DFT results

Q: What does non-SCC DFTB+LJ (tight binding) give for C in R-3m (remark: doubtful: it includes the strain energy of another functional's geometry)?
A: The energy relative to the P63/mmc structure is -0.35 meV/atom.